Task: estimate the GGA-PBEsol result for Cs$_2$CaI$_3$Cl (Immm, #71) (remark: doubtful: the cell and its end members may not have kept one structure).
Answer: ΔE$_{mix}$ vs. I4/mmm Cs$_2$CaI$_4$ and I4/mmm Cs$_2$CaCl$_4$ -14.74 meV per atom

Q: What does WC give for Cs$_2$CaICl$_3$ (Immm, #71) (remark: doubtful: the cell and its end members may not have kept one structure)?
A: The ΔE$_{mix}$ vs. I4/mmm Cs$_2$CaI$_4$ and I4/mmm Cs$_2$CaCl$_4$ is 62.83 meV per atom.